compound; space group; functional; max. polar LO freq. [cm^-1]
Th(SeO3)2; P21/c; r²SCAN; 877